DFT results

Formula	Symmetry	Method	Mean atomic volume [A^3/atom]
SnTiSe$_4$O$_{12}$	P$\bar{1}$	r²SCAN	14.5